Calculated properties

At the r2SCAN meta-GGA level, Li₃MnAgAs₂ (No. 24) shows an energy of formation of -0.56 eV per atom.